Relaxed structures from a DFT study of ZrCp2Cl adsorbed on Si-terminated ZrSi2(021) (axes c < a < b)

They can include metastable forms and reference structures, such as a clean host or a free molecule. Learned potentials proposed many of the starting structures, and made any amorphous part.

A slab (C10ClH10Si60Zr31), relaxed in rev-vdW-DF2 with the first 50 atoms held:
112
Lattice="12.395 0 0 -1.3933 12.3164 0 0 0 27.5" pbc="T T F"
Si 7.082 2.377 6
Si 4.324 4.841 6
Si 1.566 7.304 6
Si 11.204 9.767 6
Si 8.446 12.23 6
Si 2.045 2.289 6.352
Si 11.682 4.753 6.352
Si 8.925 7.216 6.352
Si 6.167 9.679 6.352
Si 3.409 12.143 6.352
Zr 0.223 0.25 7.045
Zr 9.861 2.713 7.045
Zr 7.103 5.177 7.045
Zr 4.345 7.64 7.045
Zr 1.588 10.103 7.045
Zr 7.454 0.019 7.301
Zr 4.696 2.482 7.301
Zr 1.939 4.946 7.301
Zr -0.819 7.409 7.301
Zr 8.818 9.872 7.301
Si 2.875 0.443 7.993
Si 0.117 2.906 7.993
Si 9.754 5.369 7.993
Si 6.997 7.833 7.993
Si 4.239 10.296 7.993
Si 10.233 0.355 8.345
Si 7.476 2.818 8.345
Si 4.718 5.282 8.345
Si 1.96 7.745 8.345
Si -0.797 10.208 8.345
Si 5.992 1.158 9.291
Si 3.235 3.621 9.291
Si 0.477 6.085 9.291
Si 10.114 8.548 9.291
Si 7.357 11.011 9.291
Si 0.956 1.07 9.642
Si 10.593 3.533 9.642
Si 7.835 5.997 9.642
Si 5.078 8.46 9.642
Si 2.32 10.923 9.642
Zr 8.771 1.494 10.335
Zr 6.014 3.957 10.335
Zr 3.256 6.421 10.335
Zr 0.499 8.884 10.335
Zr 10.136 11.347 10.335
Zr 3.607 1.263 10.591
Zr 0.849 3.726 10.591
Zr 10.487 6.189 10.591
Zr 7.729 8.653 10.591
Zr 4.971 11.116 10.591
Si 11.428 1.697 11.269
Si 8.674 4.157 11.265
Si 5.921 6.621 11.261
Si 3.165 9.093 11.308
Si 0.398 11.552 11.263
Si 3.645 4.085 11.649
Si 10.533 9.007 11.646
Si 6.398 1.612 11.65
Si 0.888 6.542 11.658
Si 7.756 11.459 11.668
Si 2.181 2.451 12.593
Si 11.821 4.907 12.594
Si 9.071 7.367 12.585
Si 6.273 9.81 12.648
Si 3.536 12.273 12.581
Si 9.474 2.282 13.013
Si 6.735 4.738 13.004
Si 3.998 7.223 13.014
Si 1.204 9.713 13.035
Si 10.84 12.146 13.013
Zr 7.624 0.232 13.631
Zr 4.874 2.691 13.617
Zr 2.124 5.143 13.642
Zr -0.641 7.616 13.636
Zr 9.036 10.073 13.631
Zr 6.67 7.428 13.839
Zr 2.523 0.075 13.863
Zr -0.233 2.521 13.86
Zr 9.408 4.981 13.856
Zr 3.91 9.911 14.04
Si 2.049 7.843 14.381
Si 10.378 0.528 14.524
Si 7.625 2.987 14.527
Si 4.876 5.424 14.485
Si -0.651 10.397 14.536
Si 5.072 0.235 14.888
Si 2.343 2.638 14.931
Si -0.419 5.084 14.932
Si 9.259 7.551 14.916
Si 6.632 10.036 14.997
H 6.847 6.848 16.366
H 7.209 0.598 16.591
Cl 3.282 9.716 16.747
H 4.257 6.879 17.104
C 6.435 7.313 17.263
H 8.147 11.831 17.385
Zr 5.67 9.754 17.505
C 5.963 12.31 17.483
C 5.09 7.268 17.685
C 7.197 11.747 17.91
C 7.212 7.926 18.284
H 8.288 8.093 18.251
C 4.972 12.009 18.446
H 3.923 12.289 18.392
C 5.022 7.838 18.985
C 6.968 11.112 19.154
C 6.339 8.21 19.366
C 5.586 11.255 19.481
H 4.123 7.949 19.586
H 7.723 10.613 19.754
H 6.623 8.638 20.322
H 5.096 10.884 20.379

A slab (C10ClH10Si60Zr31), relaxed in rev-vdW-DF2 with the first 50 atoms held:
112
Lattice="12.395 0 0 -1.3933 12.3164 0 0 0 27.5" pbc="T T F"
Si 7.082 2.377 6
Si 4.324 4.841 6
Si 1.566 7.304 6
Si 11.204 9.767 6
Si 8.446 12.23 6
Si 2.045 2.289 6.352
Si 11.682 4.753 6.352
Si 8.925 7.216 6.352
Si 6.167 9.679 6.352
Si 3.409 12.143 6.352
Zr 0.223 0.25 7.045
Zr 9.861 2.713 7.045
Zr 7.103 5.177 7.045
Zr 4.345 7.64 7.045
Zr 1.588 10.103 7.045
Zr 7.454 0.019 7.301
Zr 4.696 2.482 7.301
Zr 1.939 4.946 7.301
Zr -0.819 7.409 7.301
Zr 8.818 9.872 7.301
Si 2.875 0.443 7.993
Si 0.117 2.906 7.993
Si 9.754 5.369 7.993
Si 6.997 7.833 7.993
Si 4.239 10.296 7.993
Si 10.233 0.355 8.345
Si 7.476 2.818 8.345
Si 4.718 5.282 8.345
Si 1.96 7.745 8.345
Si -0.797 10.208 8.345
Si 5.992 1.158 9.291
Si 3.235 3.621 9.291
Si 0.477 6.085 9.291
Si 10.114 8.548 9.291
Si 7.357 11.011 9.291
Si 0.956 1.07 9.642
Si 10.593 3.533 9.642
Si 7.835 5.997 9.642
Si 5.078 8.46 9.642
Si 2.32 10.923 9.642
Zr 8.771 1.494 10.335
Zr 6.014 3.957 10.335
Zr 3.256 6.421 10.335
Zr 0.499 8.884 10.335
Zr 10.136 11.347 10.335
Zr 3.607 1.263 10.591
Zr 0.849 3.726 10.591
Zr 10.487 6.189 10.591
Zr 7.729 8.653 10.591
Zr 4.971 11.116 10.591
Si 11.435 1.696 11.256
Si 8.678 4.166 11.329
Si 5.919 6.622 11.265
Si 3.153 9.09 11.263
Si 0.407 11.545 11.26
Si 6.393 1.604 11.645
Si 3.652 4.085 11.655
Si 0.877 6.542 11.658
Si 10.524 8.993 11.653
Si 7.767 11.478 11.65
Si 2.188 2.445 12.59
Si 11.794 4.904 12.602
Si 9.06 7.345 12.594
Si 6.305 9.838 12.594
Si 3.542 12.291 12.595
Si 3.949 7.243 12.97
Si 1.201 9.669 13.01
Si 10.889 12.121 12.959
Si 9.456 2.31 13.069
Si 6.738 4.717 13.106
Zr 7.629 0.202 13.634
Zr 4.859 2.675 13.626
Zr 2.127 5.15 13.631
Zr 9.001 10.087 13.616
Zr -0.643 7.606 13.659
Zr -0.219 2.507 13.831
Zr 6.646 7.456 13.847
Zr 2.531 0.051 13.86
Zr 3.886 9.91 13.86
Zr 9.413 5.001 14.044
Si 10.439 0.469 14.402
Si 4.82 5.519 14.463
Si 2.118 7.921 14.53
Si -0.638 10.386 14.532
Si 7.609 2.87 14.644
Si 5.11 0.17 14.93
Si 2.345 2.63 14.924
Si -0.356 5.078 14.928
Si 9.211 7.639 14.911
Si 6.47 10.024 14.929
H 4.915 3.453 16.334
H 10.876 2.136 16.601
H 8.977 0.226 16.757
Cl 9.24 5.268 17.012
H 6.078 5.744 17.128
C 5.478 3.599 17.252
C 10.199 1.981 17.437
C 9.186 0.985 17.508
Zr 7.98 3.204 17.456
C 6.047 4.817 17.696
H 5.333 1.586 18.216
C 5.668 2.621 18.264
C 10.177 2.721 18.641
C 8.523 1.13 18.75
H 10.822 3.562 18.882
C 6.578 4.601 18.995
H 7.704 0.511 19.11
C 6.319 3.252 19.354
C 9.139 2.206 19.454
H 7.091 5.341 19.606
H 6.574 2.784 20.299
H 8.883 2.555 20.45

A slab (C10ClH10Si60Zr31), relaxed in rev-vdW-DF2 with the first 50 atoms held:
112
Lattice="12.395 0 0 -1.3933 12.3164 0 0 0 27.5" pbc="T T F"
Si 7.082 2.377 6
Si 4.324 4.841 6
Si 1.566 7.304 6
Si 11.204 9.767 6
Si 8.446 12.23 6
Si 2.045 2.289 6.352
Si 11.682 4.753 6.352
Si 8.925 7.216 6.352
Si 6.167 9.679 6.352
Si 3.409 12.143 6.352
Zr 0.223 0.25 7.045
Zr 9.861 2.713 7.045
Zr 7.103 5.177 7.045
Zr 4.345 7.64 7.045
Zr 1.588 10.103 7.045
Zr 7.454 0.019 7.301
Zr 4.696 2.482 7.301
Zr 1.939 4.946 7.301
Zr -0.819 7.409 7.301
Zr 8.818 9.872 7.301
Si 2.875 0.443 7.993
Si 0.117 2.906 7.993
Si 9.754 5.369 7.993
Si 6.997 7.833 7.993
Si 4.239 10.296 7.993
Si 10.233 0.355 8.345
Si 7.476 2.818 8.345
Si 4.718 5.282 8.345
Si 1.96 7.745 8.345
Si -0.797 10.208 8.345
Si 5.992 1.158 9.291
Si 3.235 3.621 9.291
Si 0.477 6.085 9.291
Si 10.114 8.548 9.291
Si 7.357 11.011 9.291
Si 0.956 1.07 9.642
Si 10.593 3.533 9.642
Si 7.835 5.997 9.642
Si 5.078 8.46 9.642
Si 2.32 10.923 9.642
Zr 8.771 1.494 10.335
Zr 6.014 3.957 10.335
Zr 3.256 6.421 10.335
Zr 0.499 8.884 10.335
Zr 10.136 11.347 10.335
Zr 3.607 1.263 10.591
Zr 0.849 3.726 10.591
Zr 10.487 6.189 10.591
Zr 7.729 8.653 10.591
Zr 4.971 11.116 10.591
Si 11.434 1.69 11.259
Si 8.673 4.158 11.258
Si 5.918 6.623 11.282
Si 3.152 9.097 11.255
Si 0.397 11.552 11.264
Si 6.398 1.643 11.688
Si 3.654 4.063 11.675
Si 0.895 6.548 11.659
Si 10.531 9.017 11.658
Si 7.773 11.477 11.662
Si 2.178 2.432 12.579
Si 11.821 4.91 12.584
Si 9.069 7.378 12.578
Si 6.31 9.84 12.594
Si 3.551 12.305 12.592
Si 9.496 2.276 12.97
Si 3.946 7.212 13.036
Si 1.199 9.685 12.99
Si 10.841 12.134 13.01
Si 6.707 4.746 13.089
Zr 2.1 5.135 13.642
Zr -0.631 7.61 13.642
Zr 7.635 0.22 13.654
Zr 9.004 10.075 13.651
Zr 4.867 2.679 13.784
Zr 9.406 4.979 13.826
Zr 6.666 7.465 13.833
Zr 3.895 9.898 13.848
Zr 2.529 0.048 13.858
Zr -0.241 2.519 13.851
Si 10.385 0.533 14.522
Si 7.708 2.931 14.509
Si 2.078 7.963 14.51
Si -0.644 10.38 14.525
Si 4.82 5.498 14.581
Si 5.101 0.115 14.928
Si 2.299 2.6 14.905
Si -0.441 5.087 14.915
Si 9.25 7.551 14.9
Si 6.47 10.017 14.931
H 1.859 5.649 16.253
H 7.951 4.918 16.461
H 7.04 7.476 16.692
Cl 5.122 2.707 16.995
C 2.4 5.559 17.193
C 7.434 5.35 17.316
Zr 4.905 5.125 17.404
C 6.921 6.671 17.416
H 2.998 7.681 17.572
H 2.215 3.389 17.681
C 2.958 6.649 17.918
C 2.534 4.387 17.968
C 7.131 4.668 18.517
H 7.376 3.632 18.735
C 6.279 6.797 18.669
H 5.805 7.699 19.045
C 3.183 4.742 19.181
C 3.406 6.146 19.161
C 6.404 5.551 19.353
H 3.435 4.062 19.992
H 3.853 6.726 19.962
H 6.033 5.327 20.35

A slab (C10ClH10Si60Zr31), relaxed in rev-vdW-DF2 with the first 50 atoms held:
112
Lattice="12.395 0 0 -1.3933 12.3164 0 0 0 27.5" pbc="T T F"
Si 7.082 2.377 6
Si 4.324 4.841 6
Si 1.566 7.304 6
Si 11.204 9.767 6
Si 8.446 12.23 6
Si 2.045 2.289 6.352
Si 11.682 4.753 6.352
Si 8.925 7.216 6.352
Si 6.167 9.679 6.352
Si 3.409 12.143 6.352
Zr 0.223 0.25 7.045
Zr 9.861 2.713 7.045
Zr 7.103 5.177 7.045
Zr 4.345 7.64 7.045
Zr 1.588 10.103 7.045
Zr 7.454 0.019 7.301
Zr 4.696 2.482 7.301
Zr 1.939 4.946 7.301
Zr -0.819 7.409 7.301
Zr 8.818 9.872 7.301
Si 2.875 0.443 7.993
Si 0.117 2.906 7.993
Si 9.754 5.369 7.993
Si 6.997 7.833 7.993
Si 4.239 10.296 7.993
Si 10.233 0.355 8.345
Si 7.476 2.818 8.345
Si 4.718 5.282 8.345
Si 1.96 7.745 8.345
Si -0.797 10.208 8.345
Si 5.992 1.158 9.291
Si 3.235 3.621 9.291
Si 0.477 6.085 9.291
Si 10.114 8.548 9.291
Si 7.357 11.011 9.291
Si 0.956 1.07 9.642
Si 10.593 3.533 9.642
Si 7.835 5.997 9.642
Si 5.078 8.46 9.642
Si 2.32 10.923 9.642
Zr 8.771 1.494 10.335
Zr 6.014 3.957 10.335
Zr 3.256 6.421 10.335
Zr 0.499 8.884 10.335
Zr 10.136 11.347 10.335
Zr 3.607 1.263 10.591
Zr 0.849 3.726 10.591
Zr 10.487 6.189 10.591
Zr 7.729 8.653 10.591
Zr 4.971 11.116 10.591
Si 11.437 1.701 11.329
Si 8.672 4.164 11.256
Si 5.91 6.628 11.26
Si 3.163 9.082 11.263
Si 0.399 11.553 11.265
Si 7.755 11.459 11.645
Si 6.41 1.619 11.65
Si 3.631 4.078 11.653
Si 0.886 6.533 11.658
Si 10.528 9.014 11.655
Si 2.158 2.438 12.594
Si 11.82 4.881 12.602
Si 9.063 7.375 12.59
Si 6.299 9.828 12.594
Si 3.552 12.298 12.594
Si 6.698 4.792 12.959
Si 3.958 7.207 13.011
Si 1.238 9.665 12.97
Si 9.505 2.266 13.068
Si 10.809 12.151 13.106
Zr 7.615 0.214 13.634
Zr 4.889 2.688 13.617
Zr -0.637 7.619 13.631
Zr 8.992 10.055 13.625
Zr 2.115 5.142 13.659
Zr 2.54 0.052 13.847
Zr 9.396 4.991 13.831
Zr 6.646 7.447 13.86
Zr 3.895 9.902 13.86
Zr -0.211 2.525 14.045
Si 7.565 3.035 14.402
Si 4.876 5.46 14.532
Si 2.117 7.921 14.53
Si -0.572 10.336 14.464
Si 10.268 0.493 14.641
Si 5.111 0.166 14.929
Si 2.433 2.622 14.912
Si -0.43 5.143 14.929
Si 9.229 7.552 14.924
Si 6.473 10.023 14.929
H 9.769 10.199 16.32
H 9.169 3.657 16.604
H 7.48 1.559 16.754
Cl 0.069 2.375 17.011
H -0.494 11.612 17.149
C 9.837 10.771 17.242
C 9.09 2.965 17.439
Zr 10.55 0.895 17.453
C 8.211 1.849 17.506
C 10.976 11.471 17.704
H 7.84 10.392 18.177
C 8.83 10.841 18.241
C 9.828 3.022 18.643
C 8.428 1.202 18.747
H 10.592 3.755 18.886
C 10.683 11.967 19.002
H 7.904 0.319 19.104
C 9.368 11.553 19.342
C 9.43 1.932 19.452
H 0.35 0.24 19.626
H 8.86 11.748 20.281
H 9.806 1.712 20.448

A slab (C10ClH10Si60Zr31), relaxed in rev-vdW-DF2 with the first 50 atoms held:
112
Lattice="12.395 0 0 -1.3933 12.3164 0 0 0 27.5" pbc="T T F"
Si 7.082 2.377 6
Si 4.324 4.841 6
Si 1.566 7.304 6
Si 11.204 9.767 6
Si 8.446 12.23 6
Si 2.045 2.289 6.352
Si 11.682 4.753 6.352
Si 8.925 7.216 6.352
Si 6.167 9.679 6.352
Si 3.409 12.143 6.352
Zr 0.223 0.25 7.045
Zr 9.861 2.713 7.045
Zr 7.103 5.177 7.045
Zr 4.345 7.64 7.045
Zr 1.588 10.103 7.045
Zr 7.454 0.019 7.301
Zr 4.696 2.482 7.301
Zr 1.939 4.946 7.301
Zr -0.819 7.409 7.301
Zr 8.818 9.872 7.301
Si 2.875 0.443 7.993
Si 0.117 2.906 7.993
Si 9.754 5.369 7.993
Si 6.997 7.833 7.993
Si 4.239 10.296 7.993
Si 10.233 0.355 8.345
Si 7.476 2.818 8.345
Si 4.718 5.282 8.345
Si 1.96 7.745 8.345
Si -0.797 10.208 8.345
Si 5.992 1.158 9.291
Si 3.235 3.621 9.291
Si 0.477 6.085 9.291
Si 10.114 8.548 9.291
Si 7.357 11.011 9.291
Si 0.956 1.07 9.642
Si 10.593 3.533 9.642
Si 7.835 5.997 9.642
Si 5.078 8.46 9.642
Si 2.32 10.923 9.642
Zr 8.771 1.494 10.335
Zr 6.014 3.957 10.335
Zr 3.256 6.421 10.335
Zr 0.499 8.884 10.335
Zr 10.136 11.347 10.335
Zr 3.607 1.263 10.591
Zr 0.849 3.726 10.591
Zr 10.487 6.189 10.591
Zr 7.729 8.653 10.591
Zr 4.971 11.116 10.591
Si 11.43 1.698 11.272
Si 8.67 4.159 11.27
Si 5.91 6.623 11.273
Si 3.166 9.085 11.289
Si 0.403 11.567 11.291
Si 0.879 6.531 11.642
Si 10.518 8.994 11.64
Si 7.765 11.467 11.649
Si 6.394 1.61 11.655
Si 3.631 4.075 11.658
Si 2.182 2.41 12.613
Si 11.812 4.891 12.586
Si 9.042 7.356 12.569
Si 6.288 9.825 12.577
Si 3.515 12.286 12.592
Si 1.241 9.675 12.949
Si 9.48 2.276 13.019
Si 6.702 4.743 13.024
Si 3.914 7.236 13.115
Si 10.865 12.135 13.063
Zr 7.648 0.216 13.631
Zr 4.861 2.685 13.639
Zr 2.104 5.15 13.644
Zr -0.665 7.586 13.61
Zr 9.011 10.064 13.615
Zr 6.628 7.447 13.85
Zr -0.228 2.517 13.868
Zr 9.401 4.977 13.864
Zr 3.9 9.943 13.898
Zr 2.544 0.017 14.081
Si -0.617 10.233 14.42
Si 10.392 0.527 14.547
Si 7.632 2.986 14.534
Si 4.86 5.453 14.556
Si 1.944 7.994 14.607
Si 5.182 0.23 14.899
Si 2.346 2.683 14.934
Si -0.412 5.071 14.919
Si 9.181 7.546 14.892
Si 6.56 10.019 14.886
H 4.546 10.009 16.098
H 11.376 7.365 16.413
H 10.472 9.895 16.816
Cl 0.829 12.087 16.786
C 3.845 9.775 16.913
H 3.889 7.531 16.957
Zr 1.314 9.537 17.029
C -0.737 8.039 17.22
C 3.608 8.468 17.435
C 11.176 9.353 17.441
H 3.472 11.805 17.756
C 3.416 10.726 17.865
C 0.138 7.702 18.281
H 0.655 6.752 18.394
C -0.643 9.832 18.646
C 3.016 8.626 18.702
C 2.867 10.023 18.961
H -0.807 10.813 19.082
C 0.167 8.802 19.18
H 2.728 7.817 19.367
H 2.453 10.474 19.858
H 0.71 8.848 20.118
